First-principles data

Q: What does r2SCAN give for monoclinic V₅Te₄ [C2/m, #12]?
A: The ΔH_f is -0.54 eV per atom.

Q: What does r2SCAN give for ZnMn2N2 [P63/mmc]?
A: The ΔH_f is -0.32 eV per atom.

Task: estimate the HSEsol result for trigonal Mg₃TeSe₂ [P3m1, #156].
Answer: ΔH_f -1.25 eV per atom

Q: What does r2SCAN+rVV10 give for SrCuTeF [P4/nmm]?
A: The ΔH_f is -2.14 eV per atom.

Task: estimate the PBE result for tetragonal Ba₃MgBi₂ [P4/mmm, #123].
Answer: ΔH_f -0.68 eV per atom

Task: estimate the r2SCAN result for NiAsSe [P213].
Answer: ΔH_f -0.31 eV per atom

Q: What does r2SCANh give for rhombohedral LiBO₂ [R3, #146]?
A: The ΔH_f is -2.50 eV per atom.
As measured, LiBO2 (P21/c) has a formation enthalpy of -1032.2 kJ/mol (298.15 K).

Task: estimate the r2SCAN result for orthorhombic Tl₅Mo₆Te₈ [Amm2, #38] (no spin).
Answer: ΔH_f -0.32 eV per atom

Task: estimate the PBE result for hexagonal KNbO₂ [P6₃/mmc, #194].
Answer: ΔH_f -2.08 eV per atom

Q: What does r2SCAN give for monoclinic BaCo₄O₈ [C2/m, #12]?
A: The ΔH_f is -1.56 eV per atom.

Task: estimate the r2SCAN+U result for Mn2VO6 [P21].
Answer: ΔH_f -2.06 eV per atom

Task: estimate the r2SCAN+U result for monoclinic Li₅Co₂MnO₈ [C2/m, #12].
Answer: ΔH_f -1.84 eV per atom

Task: estimate the r2SCAN+rVV10 result for Cs3Th2Cl9 [P63/mmc].
Answer: ΔH_f -2.35 eV per atom

Q: What does r2SCAN+U give for orthorhombic V₂O₃ [Ibca, #73]?
A: The ΔH_f is -2.52 eV per atom.
In experiments on V2O3 (hexagonal, R-3c), the formation enthalpy is -1218.8 kJ/mol (298 K).

Task: estimate the PBE result for monoclinic Ni₂F₅ [C2/c, #15].
Answer: ΔH_f -1.58 eV per atom

Task: estimate the PBE result for tetragonal AgSnTe₂ [I4₁/amd, #141].
Answer: ΔH_f -0.14 eV per atom

Q: What does r2SCAN+U give for monoclinic LaYCoAlO₆ [Pc, #7]?
A: The ΔH_f is -3.12 eV per atom.

Q: What does PBE+U give for monoclinic Ac₂CoMnO₆ [C2/m, #12]?
A: The ΔH_f is -2.71 eV per atom.

Task: estimate the r2SCAN+rVV10 result for orthorhombic BaCoOS [Cmcm, #63].
Answer: ΔH_f -1.85 eV per atom

Q: What does r2SCAN give for orthorhombic Ag₃O₂ [Immm, #71]?
A: The ΔH_f is -0.10 eV per atom.

Q: What does r2SCAN give for LaPtP [P63/mmc] (no spin)?
A: The ΔH_f is -1.55 eV per atom.

Q: What does vdW-DF3-opt2 give for tetragonal HoAu₄Zn₂ [I4/mmm, #139]?
A: The ΔH_f is -0.53 eV per atom.

Q: What does r2SCAN+rVV10 give for rhombohedral Li₂Zn(CO₃)₂ [R-3, #148]?
A: The ΔH_f is -1.84 eV per atom.

Task: estimate the PBE result for tetragonal HgCd₂I₆ [I-42m, #121].
Answer: ΔH_f -0.52 eV per atom